Calculated properties

We ran rev-vdW-DF2 on Hf(OMe)4 adsorbed on bare θ-TaN(0001), ending in Ta (molecular adsorption, coverage 1.12 nm⁻²) (remark: partly dissociated, with a bond stretched by over 18%; the surface is metastable, as it has a lower form) and found that its shortest bond from adsorbate Hf to surface Ta is 2.85 Å.